First-principles data

O8 Ti3 W1 (C2), N-on-O substitution (N_O) (site 3 of 3), on 1 of 24 sublattice sites; hybrid DFT (HSE06) (remark: doubtful: the cells may be in different spin or electronic states, so their differences needn't come from the stated change); average DOS within approximately ±0.4 eV of the Fermi level: 0.074 states/eV per atom; spin polarization near EF: 68.50 %; total magnetic moment per cell: 4.956 μ_B; largest local spin magnetic moment μ_spin: 0.507 μ_B
CsCl-type PdIn, Ta-on-In substitution (Ta_In), on 1 of 16 sublattice sites; BEEF-vdW; average DOS within approximately ±0.4 eV of the Fermi level: 0.464 states/eV per atom
C1 Mo1 N1 Nb1 (P-6m2), neutral Mo vacancy (V_Mo), 32-site supercell; r2SCAN+SOC; average DOS within approximately ±0.4 eV of the Fermi level: 0.405 states/eV per atom
As2 Hf6 V1 (P31m), Ta-on-Hf substitution (Ta_Hf) (12-fold site), on 1 of 18 sublattice sites; optB88-vdW; average DOS within approximately ±0.4 eV of the Fermi level: 0.750 states/eV per atom
C1 Ga1 Ti6 (R-3); DFT (LDA); average DOS within approximately ±0.4 eV of the Fermi level: 1.076 states/eV per atom
PdNi5 (P-3m1), Pt substituting for Ni (site 3 of 3), 20% Pt; OFR2; average DOS within approximately ±0.4 eV of the Fermi level: 1.336 states/eV per atom; spin polarization near EF: -59.24 %; total magnetic moment per cell: 3.272 μ_B; largest local spin magnetic moment μ_spin: 0.779 μ_B
L1₂-ordered Pt3Ag; DFT (PBEsol); average DOS within approximately ±0.4 eV of the Fermi level: 0.878 states/eV per atom
Co2AlSi2 (P-3m1), Mo substituting for Co, 16.7% Mo; DFT (r2SCAN); average DOS within approximately ±0.4 eV of the Fermi level: 0.487 states/eV per atom
Ag4 Pd1 Sr1 (F-43m); hybrid DFT (HSE06); average DOS within approximately ±0.4 eV of the Fermi level: 0.245 states/eV per atom
Ir4 Zr3 (R-3), Pd-on-Ir substitution (Pd_Ir) (14-fold site), on 1 of 16 sublattice sites; DFT (PBEsol); average DOS within approximately ±0.4 eV of the Fermi level: 0.583 states/eV per atom
dizirconium silicide (Zr2Si) (I4/mcm), Cr-on-Zr substitution (Cr_Zr), dopant: Cr, 6.25%; hybrid DFT (HSE06); average DOS within approximately ±0.4 eV of the Fermi level: 0.404 states/eV per atom; spin polarization near EF: 9.94 %; total magnetic moment per cell: 1.314 μ_B; largest local spin magnetic moment μ_spin: 3.664 μ_B
Ag2 Al7 La3 (R-3m), neutral antisite Al on the Ag sublattice (Al_Ag), 48-site supercell; HSEsol; average DOS within approximately ±0.4 eV of the Fermi level: 0.306 states/eV per atom
YAu2Ga2 (I4/mmm); TASK; average DOS within approximately ±0.4 eV of the Fermi level: 0.397 states/eV per atom
La2Au3GaAl4 (P-4m2); DFT (r2SCAN); average DOS within approximately ±0.4 eV of the Fermi level: 0.400 states/eV per atom
Au1 Hf4 Rh1 (P4/mmm); DFT (r2SCAN); average DOS within approximately ±0.4 eV of the Fermi level: 0.538 states/eV per atom
Mo4 Pd7 Pt1 (C2); DFT (PBEsol); average DOS within approximately ±0.4 eV of the Fermi level: 0.651 states/eV per atom; energy of mixing ΔE_mix (reference states: MoPt2 and MoPd2, both in space group Immm): -5.676 meV/atom
Ag1 Rh4 Sn3 Sr2 (P-4m2), neutral Rh vacancy (V_Rh) (site 1 of 3), 30-site supercell; r2SCAN+SOC; average DOS within approximately ±0.4 eV of the Fermi level: 0.500 states/eV per atom
Pd4In3 (R-3); hybrid DFT (HSE06); average DOS within approximately ±0.4 eV of the Fermi level: 0.293 states/eV per atom
ScZr2Zn3 (P4/mmm); HSE12s; average DOS within approximately ±0.4 eV of the Fermi level: 0.548 states/eV per atom
ordered Mo2As2.5P0.5 (Cm); DFT (LDA); average DOS within approximately ±0.4 eV of the Fermi level: 0.445 states/eV per atom
Hf1 Pd1 Sb1 (Pnma), Cd-on-Sb substitution (Cd_Sb), on 1 of 8 sublattice sites; TM; average DOS within approximately ±0.4 eV of the Fermi level: 0.436 states/eV per atom
Ge2 Ir3 Si1 Ti3 (P-62m); DFT (PBEsol); average DOS within approximately ±0.4 eV of the Fermi level: 0.695 states/eV per atom
Ca3InO (Pm-3m), Hf substituting for Ca, 1 in 21; hybrid DFT (HSE06); average DOS within approximately ±0.4 eV of the Fermi level: 0.359 states/eV per atom
CeC3O6H3 (R3m), neutral H vacancy (V_H), 26-site supercell; OFR2; average DOS within approximately ±0.4 eV of the Fermi level: 0.296 states/eV per atom; spin polarization near EF: 75.36 %; total magnetic moment per cell: 2.999 μ_B; largest local spin magnetic moment μ_spin: 0.936 μ_B